Simulation summary

Calculations on an O atom (bonded to 2 Ga and 2 Zn; 3.32 Å from the defect) at interstitial H (charge -1; as H on metal; nearest metals Ga at 1.6 Å, In at 2.5 Å, In at 2.8 Å, In at 3.1 Å and Ga at 3.2 Å) in glassy InGaZnO4 with LAK on r2SCAN geometries (remark: such values missed their lab check; a learned potential made the glass; usually not the lowest form at this charge) yield a ¹⁷O NMR quadrupolar coupling parameter C_Q of -3.33 MHz.